Computed values

crystal, space group, functional, result
Zn6S5Se, P3m1, PBEsol, hole mass (harmonic mean over directions) 0.403 m_e
HgAg3, Pm-3m, PBE, bulk modulus 81 GPa
hcp Sc, P63/mmc, LDA, density of states within about 0.2 eV of the Fermi level 1.923 states/eV per atom; mean Fermi velocity 2.489 10⁵ m/s
Be2YN2Cl, P-6m2, HSE06, calculated band gap 2.13 eV